WSe2 [P-6m2], at 600 K | r²SCAN+rVV10 | frequency below which heat is carried in 100 nm grains (50%): 77 cm-1 | frequency below which heat is carried in 100 nm grains (90%): 117 cm-1